Calculated properties

compound  symmetry  case  functional  remark  result
Al(N(CH3)2) adsorbed on Al/Rh-terminated RhAl(110) precovered with 15.8 Al per nm²  -  1.01 nm² cell  rev-vdW-DF2  the surface itself rearranges  d_min(Al_ads-Al_surf) 2.57 Å; smallest bond length between N of the adsorbate and Al of the surface 2.02 Å; r(Al–N) within the adsorbate 2.02 Å; r(C–N) within the adsorbate 1.48 Å
amorphous mixed oxide of indium, gallium and zinc in the atomic proportions 1:2:1  -  O atom (bonded to 1 In, 1 Ga and 2 Zn; 3.18 Å from the defect) at an O vacancy (charge 0; the missing O was bonded to 2 Ga and 2 Zn; nearest metals Ga at 1.3 Å, Zn at 1.8 Å, Zn at 2.0 Å, Ga at 2.4 Å and Ga at 3.2 Å)  DFT-r2SCAN  such values missed their lab check; a learned potential made the glass; includes a lasting rearrangement of the glass  nuclear quadrupole coupling constant C_Q of ¹⁷O 2.85 MHz; EFG tensor asymmetry 0.55
monoclinic ZrO2  P21/c  La on Zr's site next to N on O's site, charge +3, spin 1/2, on the O site with 3 Zr at a mean 2.09 Å, about C1 symmetry, nucleus: Zr with 7 O at 2.04 to 2.44 Å, 3.41 Å from the atom with the most spin  PBEsol on HSE06 geometries  the isotropic part lacks core polarization  ⁹¹Zr anisotropic hyperfine coupling constant b (A∥ = a + 2b) -1.93 MHz
clean Ni(111)  -  ordered monolayer of the carboxylic acid C7H5F9O2 (R-COOH → RCOO* + ½ H2, R = 1H,1H,2H,2H-perfluorohexyl), molecular coverage 2.4 nm⁻², 1 per periodic cell  rev-vdW-DF2  -  number of gauche dihedrals in the tail chains 0 per cell; mean count of surface attachment bonds 2 per molecule; bond length ⟨r(O_mol–Ni_surf)⟩ 1.94 Å
vanadium on Mo's site in free-standing monolayer MoSi2N4  -  -  DFT-HSE06  such sites, shapes and spins missed their lab check  V–N bond length to the nearest neighbor (q = -1) 2.03 Å; atomic charge of V by Bader partitioning, total charge -1 1.76 e
a single Mo adatom on Cu(111) with a quarter monolayer of I  -  -  r²SCAN+rVV10  not checked against measurements; the adatom is only metastable, as it can enter the surface; the adatom is metastable, as it's lower once it enters or rearranges the surface; it may sink or react before it hops; the added element's arrangement is assumed  lowest hopping diffusion barrier 0.114 eV
MgCp2 adsorbed on bare monoclinic HfO2(001)  -  coverage 0.95 per nm², intact  r²SCAN+rVV10  partly dissociated, with a bond stretched by over 18%; the surface is metastable, as it has a lower form; a bond of the surface opens  E_def,surf 1.19 eV; ΔE_def of the adsorbate 2.26 eV; interaction energy of adsorbate and substrate frozen in their adsorbed geometries -6.38 eV; non-local dispersion part of the adsorption energy -0.74 eV
ferroelectric lithium tantalate  R3c  interstitial silver  G₀W₀@r²SCAN + r²SCAN relaxation energies  a lower state may be missing; less sure for a partly filled d or f shell; a charge may not be stable; the host's gap is unsure; the guest may have taken a host atom's site; not converged with the cell's size; not checked against measurements  (+2/+1) thermodynamic transition level above the valence band edge 1.66 eV
indium zinc oxide (amorphous, 2 In per 1 Zn)  -  48 In atoms, defect-free, melt-quenched sample 4  r²SCAN with semicore states  such values missed their lab check, which had only other elements; a learned potential made the glass  average absolute nuclear quadrupole coupling constant C_Q of ¹¹⁵In across all sites 221 MHz; average absolute nuclear quadrupole coupling constant (C_Q) of ¹¹⁵In for the 25 sites with 5-fold oxygen coordination 247 MHz; average absolute nuclear quadrupole coupling constant (C_Q) of ¹¹⁵In for the 20 sites with 6-fold oxygen coordination 189 MHz
Ni₂Al₃  P-3m1  silver diffusing by the vacancy mechanism, Al-site substitutional–vacancy pair, vacancy also on the Al site  optB86b-vdW on r²SCAN geometries  the same calculation in r2SCAN missed its lab check; an upper bound  diffusion activation energy at constant vacancy concentration 0.62 eV
pentatitanium trisilicide (Ti₅Si₃)  P6₃/mcm  B bound to the Si vacancy, B with 9 Ti neighbors, incl. vacancy formation, μ_B from α-B, μ_Si from elemental Si  RPBE on rescaled r²SCAN geometries  not checked against measurements  solution energy E_sol excluding zero-point energy 1.21 eV
amorphous In-Ga oxide (In:Ga = 1:5)  -  Ga atom (bonded to 6 O at 1.89 to 2.17 Å), defect-free, quenched sample 3  LAK on r²SCAN geometries  such values missed their lab check; a learned potential made the glass  ⁷¹Ga QCC (C_Q) -17.6 MHz